{"formula": "H-terminated 4H-SiC(0001) with one H bonded to every topmost Si", "case": "recoil ejection of SiH from the surface, kick 50° from the outward normal at a random open azimuth to the group SiH as a whole, which has 3 Si-C bonds to the surface and whose Si lies 1.49 Å below the highest atom, 0.98 nm² cell at 0 K, one trajectory after a recoil of 14.91 eV", "xc": "r²SCAN molecular dynamics", "maximum attractive force on the departing SiH [eV/Å]": 3.96, "SiH height relative to its initial position at maximum force [Å]": 0.950, "polar emission angle of SiH on clearing the surface [deg]": 73, "in-plane centre-of-mass kinetic energy of the SiH group as it comes free [eV]": 0.94, "internal kinetic energy E_kin,int of SiH on clearing the surface [eV]": 0.05, "slab kinetic energy as SiH clears the surface [eV]": 2.30}